crystal & symmetry & system & method & theoretical band-gap energy [eV] \\
\hline
ordered CdS0.5Se0.5 & No. 156 & - & HSE06 & 1.7 \\
Be2Co4GaGe & No. 166 & (11-20)-oriented surface, 7.7 Å thick film & PBE & 0.0 \\